We ran DFT-PBEsol on MoP (space group P63/mmc, No. 194) (ε_biax = +3% in the (0001) plane, all other strains zero) and found that its lowest optical phonon at the zone centre (negative if imaginary) is 163.6 cm⁻¹.
When ZnCdSSe (space group R3m) is calculated with DFT-PBEsol, the lowest optical phonon at the zone centre (negative if imaginary) is 46.28 cm⁻¹.